Lu₂ZnTiO₆ (R-3) by DFT-r2SCAN → static dielectric constant 33.2
In₃Al₄SbAs₆ (Cm) by DFT-r2SCAN → density 4.687 g/cm³, mean distance to the nearest neighbour 2.514 Å, lattice constant a 18.28 Å, lattice constant b 4.183 Å, lattice constant c 10.22 Å, β of the conventional cell 111.8 °
LaGa₃Al (I4mm) by HISS → calculated band gap 0.00 eV
Al₂In (C2/m) by PBEsol+D3(BJ) → calculated band gap 0.00 eV
ZrW2N3 (Cm) by rev-vdW-DF2 → density of states within about 0.2 eV of the Fermi level 0.326 states/eV per atom
RuGe₂ (C2/m), under uniaxial strain of +1% in the [100] direction, other dimensions fixed by DFT-r2SCAN → density of states within about 0.2 eV of the Fermi level 0.169 states/eV per atom, energy relative to the unstrained cell 1.522 meV/atom, uniaxial stress, positive in tension 3.239 GPa
Sr₂CuZn (R3m) by DFT-HSE06 → calculated band gap 0.00 eV
K₂MgGeS₄ (I-42m) by MACE-MPA-0 (machine-learned potential) (remark: without LO-TO splitting) → highest zone-center phonon 367 cm-1